Calculated properties

ωB97X-D3(BJ) predicts that gaseous SbO2Br⁺ (doublet, cation of: bromodioxoantimony) has a distance from the Sb centre to the nearest ligand O atom of 1.765 angstrom, a longest center-to-ligand Sb–O distance of 1.919 angstrom, a Sb–Br distance of 2.352 angstrom, a smallest bromine–antimony–oxygen angle of 103 °, a largest Br–Sb–O bond angle of 134 ° and an O-Sb-O bond angle of 123 °.